Calculated properties

Compound, Space group, Theory, Remark, Enthalpy of mixing ΔH_mix from the Amm2 end members PbSiGe2 and PbSiC2 [meV per atom]
Pb4Si4Ge3C5, Imm2, PET-MAD-S 1.6 (machine-learned potential), doubtful: the cell and its end members may not have kept one structure, 46.51
Pb2Si2GeC3, "Amm2, orthorhombic", WC, doubtful: it includes the strain energy of another functional's geometry, 26.34